## AlMnV [No. 107]
r²SCAN results
energy above the convex hull: 31 meV per atom

## ZnCu2SiTe2Se2 [No. 42]
r²SCAN results
hole-polaron mass m_pol: 0.36 m₀

## Pt3Ce [No. 221]
r²SCAN results
zz component of the Pt electric-field-gradient tensor in its principal axis system: -15.7 ×10²¹ V/m²
ηQ(Pt): 0.00

## IrNi4Mn [No. 65]
r2SCAN with spin–orbit coupling results
MCA constant: 0.84 MJ/m³
magnetic anisotropy energy (MAE): 0.074 meV per magnetic atom
anisotropy field: 1.9 T
magnetic hardness parameter √(K/(μ₀M_s²)): 0.93
theoretical limit of the magnetic energy product (BH)_max: 243 kJ/m³